Cu on the W site at the (114)[1-10] symmetric tilt grain boundary in C11b WSi2 (substituting for W 2.5 Å from the boundary plane, one solute atom per 0.82 nm²) was studied in r²SCAN (remark: not checked against measurements), where its E_seg relative to a substitutional site in bulk WSi2 (negative if bound) equals -0.68 eV.
Within r²SCAN, S substituting for Si at the coincidence interface of tetragonal WSi2(110) with Ti-terminated TiN(111) (substituting on the most compressed Si site, one solute atom per 0.71 nm², matched at 4:9 surface cells, rotated by 0.2°, TiN strained by 1.2% and 0.4%) (remark: not checked against measurements; an idealized interface, with no sites tried inside the TiN) is found to have an E_seg relative to a substitutional site in bulk WSi2 (negative if bound) of -1.52 eV.